Computed values

| formula | space group | system | method | remark | result |
|---|---|---|---|---|---|
| monoclinic Ga₂O₃ | - | substitutional N on the O site (NO), on the O site with 4 Ga neighbours at a mean 2.01 Å, net spin 1 μB at charge 0 and 0 μB at charge -1, in a metastable form at charge 0 | HISS + one-dimensional multiphonon theory with HSE06 coupling | such values missed their lab check badly, and real capture can be far faster | direct multiphonon capture cross-section at 300 K (electron capture at charge 0) 2.1e-18 cm² |
| a-InGaZnO (In:Ga:Zn = 2:2:1) | - | O atom (bonded to 2 In and 1 Ga; 2.69 Å from the defect) at interstitial H (charge -1; as a hydroxyl; nearest metals Zn at 2.5 Å, Ga at 2.5 Å, In at 2.7 Å, Ga at 2.8 Å and Ga at 2.8 Å) | LAK on r2SCAN geometries | such values missed their lab check; a learned potential made the glass; metals trap two of the electrons, and in HSE06 such forms are almost never as stable as charge +1 | quadrupole coupling C_Q of ¹⁷O 5.22 MHz |
| SiBr₂I adsorbate on NbSi₂(10-12), Si-terminated | - | - | r2SCAN+rVV10//rev-vdW-DF2 | the same calculation in rev-vdW-DF2 missed its lab check | formation energy (against HBr(g), SiH4(g), HI(g) and H2(g)) -3.57 eV |
| a-SiO₂ with an OH site density of 4.1 sites/nm² | - | bis(ethylbenzene)molybdenum adsorbed on a full inhibitor layer of bis(dimethylamino)dimethylsilane (bound by SiMe2(NMe2)2 + H* → SiC4H12N* + C2H7N; 2.1 per nm²), less one molecule per cell,, 1.45 nm² cell | transition-state theory on HSE06-D3(BJ)//r2SCAN+rVV10 | not checked against measurements; one patch of a glass that a learned potential made; the reference layer relaxed to a lower form; the slab has a lower form; with estimated vibrations | Arrhenius activation energy of molecular desorption (250 °C) 0.92 eV; log10 of the rate constant of molecular desorption in s⁻¹ (150 °C) 7.5; log10 of the rate constant of molecular desorption in s⁻¹ (250 °C) 9.6; log10 of the rate constant of molecular desorption in s⁻¹ (350 °C) 11.0 |
| clean AlAs(110) | - | band of the skeletal bend at C bonded to As and three C (mixed with the rock of CH3 bonded to C; the 3rd highest in wavenumber of 3 such; 2 modes per cell) at the reacting site after the step AsH2C(CH3)3(g) → AsHC(CH3)3* + H* (at two bonded surface atoms (bare Al and bare As)), 1.4 nm² cell | GGA-PBEsol | the product may have lower forms | harmonic wavenumber (intensity-weighted mean) 367 cm-1 |
| AlCo | Pm-3m, no. 221 | free-standing wire, 1.74 nm across and running along [100],, 60 atoms per repeat, as Al30Co30, in a competing spin state with moments of up to 1.51 μB that sum to 0 μB | RPBE on rescaled PBEsol geometries | - | relative energy per 60-atom cell (above its spin state with moments of up to 1.51 μB that sum to 0 μB) 0.003 eV |
| amorphous indium-zinc oxide (1:3 In:Zn) | - | O atom (bonded to 2 In and 2 Zn; 2.67 Å from the defect) at interstitial H (charge -1; as H on metal; nearest metals Zn at 1.6 Å, Zn at 1.9 Å, In at 2.7 Å, Zn at 2.9 Å and Zn at 2.9 Å) | r²SCAN | not checked against measurements; a learned potential made the glass; usually not the lowest form at this charge; includes a lasting rearrangement of the glass; without the cell's charged background, about 0.2 eV higher per unit of positive charge; with the core hole its sign may differ | initial-state O 1s binding-energy shift (relative to its element's mean in the defect-free film) 0.38 eV; initial-state O 1s binding-energy shift (relative to the same atom without the defect) 0.11 eV |
| Ge-substituted Pca2₁ ZrO₂, 6.25% of cation sites | - | (001) film at -2% biaxial strain, one quasi-random Zr30Ge2O64 cell, single domain, axis 1 the long one and 3 along the polarization as counted from fluorite | LDA | not checked against measurements | piezoelectric constant e33 -1.47 C/m²; piezoelectric constant e31 -0.96 C/m²; piezoelectric constant e32 -2.23 C/m²; piezoelectric constant e15 -0.05 C/m²; piezoelectric constant e24 1.02 C/m² |
| N₂H₄* dissociation to 2 NH₂* on Mo(321) | - | - | rev-vdW-DF2 | this method missed its lab check | activation barrier from the adsorbed reactant 0.15 eV; energy of the transition state relative to the gas-phase reactant -1.72 eV |
| interstitial N₂ molecule in amorphous In-Ga-Zn oxide (In:Ga:Zn = 1:2:1) | - | charge 0, as an N2 molecule, with N bonded to no metal, and N bonded to no metal | r²SCAN | a learned potential made the glass | N-N bond length 1.096 Å; highest harmonic wavenumber of the defect's atoms, with the host held 2372 cm-1; mean Bader charge of that N -0.04 e |
| WC | P-6m2, no. 187 | free-standing wire, 1.33 nm across and running along [0001],, 38 atoms per repeat, as W19C19 | r²SCAN | - | share of the bulk's bonds lost in the ideal cut (bonds of up to 2.64 Å) 14 %; share of undercoordinated atoms in the ideal cut 39 % |
| aqueous reaction H2O + H4O7Si4 (SMILES O[Si]12O[SiH]3O[SiH](O[SiH](O3)O1)O2) → H6O8Si4 (SMILES O[SiH]1O[SiH]2O[SiH](O1)O[Si](O)(O)O2) | - | undissociated molecules at 1 mol/L in pure water, no explicit solvent | PBE0-D3(BJ)/SMD//B3LYP-D4 | checked against only a few measurements | Gibbs energy of reaction at 25 °C -48.8 kJ/mol |
| interstitial-type H defect near the boundary of non-crystalline SiO₂ on non-crystalline InGaZnO₄ | - | 4.0 Å into the amorphous InGaZnO4 from interface 2, bonded to 1 O at charge +1, bonded to 1 Ga at charge -1 | r²SCAN | one site in one model; one charge is only metastable; its depth differs with its charge; the same calculation in HSE06 missed its lab check | transition level above valence band of amorphous InGaZnO4 (+1/-1) 2.75 eV |
| amorphous Si3N4 with 4.3 NH2 and 4.3 NH per nm² | - | bis(cyclopentadienyl)dimethylhafnium adsorbed on a full inhibitor layer of butanal (bound by butanal → C4H8O*; 0.9 per nm²), 1.16 nm² cell | rev-vdW-DF2//r2SCAN+rVV10 | not checked against measurements; one patch of a glass that a learned potential made; the slab has a lower form | molecular adsorption energy (negative if bound) -0.77 eV |
| clean Si(001)-(2×1) | - | reaction PCl3(g) → PCl2* + Cl* (dissociative adsorption; the two halves go to opposite ends of two neighbouring dimers) at whichever two nearby dimer atoms give the lowest path (bare Si and bare Si), 2.36 nm² cell | transition-state theory on rev-vdW-DF2//r2SCAN+rVV10 | r2SCAN+rVV10 missed its lab check on barriers | log10 of the rate of crossing the barrier in s⁻¹ (from the gas at 1 Torr, per free site, 400 °C) 4.3; log10 of the rate of crossing the barrier in s⁻¹ (from the gas at 1 Torr, per free site, 600 °C) 3.5; log10 of the rate of crossing the barrier in s⁻¹ (from the gas at 1 Torr, per free site, 800 °C) 3.1; log10 of the rate of crossing the barrier in s⁻¹ (from the gas at 1 Torr, per free site, 1000 °C) 2.8; log10 of the rate constant of crossing the barrier in s⁻¹ (from the adsorbed state, 400 °C) 10.7; log10 of the rate constant of crossing the barrier in s⁻¹ (from the adsorbed state, 600 °C) 11.2 |
| 2-atom Sb cluster on the Cu(111) surface | - | lowest form found, unreacted with the surface | GGA-PBEsol | the same calculation in r2SCAN+rVV10 missed its lab check | binding energy per atom against isolated adatoms (positive if bound) 0.18 eV; energy to detach one atom as an isolated adatom 0.36 eV; binding energy per atom against free atoms (positive if bound) 3.68 eV |
| monoclinic HfO₂ | P2₁/c, no. 14 | N–vacancy complex (NO–VO), charge 0, spin 1/2, on the O site with 4 Hf at a mean 2.20 Å and the O site with 3 Hf at a mean 2.08 Å, about C1 symmetry, nucleus: Hf with 7 O at 2.05 to 2.25 Å, 3.37 Å from the atom with the most spin | HSE06 | hardly checked against measurements for such a metal; the orbital term is left out, and may be large; the isotropic part lacks core polarization | principal ¹⁷⁷Hf hyperfine value (smallest in size) 16.5 MHz; principal ¹⁷⁷Hf hyperfine value (middle in size) 17.1 MHz; principal ¹⁷⁷Hf hyperfine value (largest in size) 18.1 MHz |
| gas-phase reaction PtBr₃⁻ → PtBr₂ + Br⁻ | - | - | ωB97M-V//ωB97X-D3(BJ) | not checked against measurements | dissociation energy at 0 K 2.38 eV |
| electron-impact production of I⁺ from gaseous MgI with neutral Mg and 2 free electrons in the final state | - | - | B2GP-PLYP-D3(BJ)//ωB97X-D3(BJ) | not checked against measurements | thermochemical threshold energy at 0 K 12.25 eV |
| one F atom replacing one O atom in amorphous In-Ga oxide (In:Ga atomic ratio 2:1) | - | charge -1, as a fluoride ion, with two electrons trapped near it, with F bonded to Ga at 1.91 Å, In at 2.22 Å, In at 2.44 Å | r²SCAN | a learned potential made the glass | highest harmonic wavenumber of the defect's atoms, with the host held 423 cm-1; Bader charge of that F -0.80 e |
| gas-phase dissociative ionization e⁻ + Si(nPr)Cl2 → Si(nPr)Cl + Cl⁺ + 2 e⁻ | - | - | CCSD(T)//ωB97X-D3(BJ) | not checked against measurements | thermochemical threshold energy at 0 K 16.24 eV |
| interstitial O in amorphous In-Ga-Zn oxide (In:Ga:Zn = 2:1:3) | - | - | HISS | a learned potential made the glass; not checked against measurements, and a related check on crystals missed | standard deviation over sites of the transition level (0/-2) 0.29 eV; standard deviation over sites of the transition level above valence band (0/-2) 0.25 eV |
| gas-phase proton-transfer reaction RhCl(PF₃)₂ + HI → RhI(PF₃)₂ + HCl | - | - | ωB97X-D3(BJ) | - | reaction entropy at 298 K and 1 bar -7.2 J/(mol K); zero-point contribution to the reaction enthalpy 2.2 kJ/mol |
| the aqueous cleavage of the Ge-F bond of [GeF5-F]²⁻ by water (helped by HF) | - | 3 further explicit waters, etchant at 1 mol/L, dissociative path | ωB97M-V/SMD//B3LYP-D4 | this method missed its lab check; continuum solvation is poor at so high a charge | gas-phase electronic part of the Gibbs energy barrier at 25 °C -233.4 kJ/mol; continuum solvation part of the Gibbs energy barrier at 25 °C 264.5 kJ/mol; zero-point part of the Gibbs energy barrier at 25 °C 2.6 kJ/mol; thermal enthalpy part of the Gibbs energy barrier at 25 °C 2.9 kJ/mol; entropic (-TΔS) part of the Gibbs energy barrier at 25 °C 45.9 kJ/mol |